{"compound": "trigonal FePtSe", "space_group": "P-3m1", "method": "rev-vdW-DF2", "magnetic moment per atom [μB per atom]": 0.58}
{"compound": "cubic ordered Sc0.25In0.75N", "space_group": "P-43m", "method": "GGA-PBEsol", "mean atomic volume [Å3/atom]": 15.1}
{"compound": "monoclinic C2CrFeNa6O14Si2", "space_group": "Pm", "method": "GGA-PBEsol", "remark": "not the ground state", "maximum local spin moment [Bohr magnetons]": 3.848}
{"compound": "rhombohedral PbTe2Zn", "space_group": "R3m", "system": "+2% (0001) biaxial strain, out-of-plane dimension fixed", "method": "LDA", "remark": "without LO-TO splitting", "highest optical phonon frequency at Γ [cm-1]": 201}
{"compound": "ZrRh8", "space_group": "I4/mmm", "method": "GFN1-xTB (tight binding)", "shear modulus (VRH average) [GPa]": 62.26, "E_VRH [GPa]": 165.5, "C11 [GPa]": 266.0, "C12 [GPa]": 104.3, "C13 [GPa]": 120.5, "C33 [GPa]": 228.6}
{"compound": "orthorhombic Ag6Cu2In", "space_group": "Immm", "method": "r²SCAN", "N(E) within ~0.2 eV of E_F [states/eV per atom]": 0.292}
{"compound": "monoclinic Al3Ga4In3P4Sb6", "space_group": "Cm", "system": "at p = 1.5 GPa", "method": "HSE06", "calculated minimum direct band gap [eV]": 0.710}
{"compound": "orthorhombic Co2MnRu3", "space_group": "Amm2", "method": "SevenNet-l3i5 (machine-learned potential)", "enthalpy of formation [eV atom⁻¹]": 0.08}
{"compound": "triclinic BiFeO6Tl2", "space_group": "P1", "system": "↑↑ spin arrangement", "method": "HISS", "calculated electronic band gap [eV]": 1.92}
{"compound": "monoclinic Br4LiY", "space_group": "P2/m", "system": "-1% [010] uniaxial strain", "method": "HSE06+D3", "calculated electronic band gap [eV]": 4.27}
{"compound": "orthorhombic HfO8Sn3", "space_group": "C222", "method": "WC", "remark": "doubtful", "hole effective mass m_h* harmonically averaged over directions [mₑ]": 3.470}
{"compound": "monoclinic Cd2K2PbTe4", "space_group": "C2/m", "method": "HSE06", "calculated electronic band gap [eV]": 1.78}
{"compound": "tetragonal CrNi6Si", "space_group": "P4/mmm", "method": "GGA-PBEsol", "magnetic moment per atom [μB per atom]": 0.24}
{"compound": "monoclinic CH7N7O4", "space_group": "Pc", "system": "+1.2% isotropic strain within the (001) plane", "method": "HSE06+D3(BJ)", "remark": "doubtful", "hole effective mass m_h* harmonically averaged over directions [mₑ]": 4.747}
{"compound": "tetragonal AgCrTa2", "space_group": "P4/mmm", "method": "GGA-PBEsol", "mean atomic volume [Å3/atom]": 15.9}
{"compound": "orthorhombic Co2Fe2Mn3", "space_group": "Fmmm", "system": "at p = 1.5 GPa", "method": "GGA-PBEsol", "magnetic moment per atom [μB per atom]": 1.48}
{"compound": "rhombohedral Cd2STe3Zn2", "space_group": "R3m", "method": "r²SCAN", "mass density [g cm⁻³]": 5.432, "mean nearest-neighbor separation [Å]": 2.619, "length of lattice vector a [Å]": 4.347, "lattice parameter c [Å]": 43.17, "⟨d_NN⟩ (Cd site, 4-fold coordination) [Å]": 2.746}
{"compound": "trigonal AlHfN3Nb", "space_group": "P3m1", "method": "PBEsol+DMFT", "calculated electronic band gap [eV]": 0.00}
{"compound": "monoclinic AlAs2Ga3P2", "space_group": "Cm", "system": "at p = 3 GPa", "method": "r²SCAN", "mean atomic volume [Å3/atom]": 20.8}
{"compound": "ScAgO2", "space_group": "P63/mmc", "system": "on the lattice of LuAgO2", "method": "GGA-PBEsol", "shear modulus (VRH average) [GPa]": 40.15, "E_VRH [GPa]": 103.0, "C11 [GPa]": 132.3, "C12 [GPa]": 31.11, "C13 [GPa]": 44.92}
{"compound": "monoclinic HfNi3P4PdZr2", "space_group": "Pm", "method": "PBEsol+DMFT", "maximum long-time d-shell magnetic moment in the paramagnetic phase [Bohr magnetons]": 0.033, "maximum short-time (τ = 0) d-shell moment [Bohr magnetons]": 0.999, "quasiparticle mass enhancement": 1.101}
{"compound": "tetragonal Fe5Ga", "space_group": "P4/mmm", "method": "r²SCAN", "magnetic moment per atom [μB per atom]": 2.16}
{"compound": "rhombohedral Cu4PtZn2", "space_group": "R3m", "system": "lattice fixed to that of NiZn2Cu4", "method": "r²SCAN", "N(E) within ~0.2 eV of E_F [states/eV per atom]": 0.305}
{"compound": "monoclinic S4SeTi", "space_group": "P2/m", "method": "HSE06+D3", "calculated minimum direct band gap [eV]": 1.094, "shear modulus (VRH average) [GPa]": 23.35, "E_VRH [GPa]": 56.73, "VRH Poisson's ratio": 0.215}